## Ba2PbF8 [Cm]
DFT (r2SCAN) results
stiffness coefficient c46: -2.1 GPa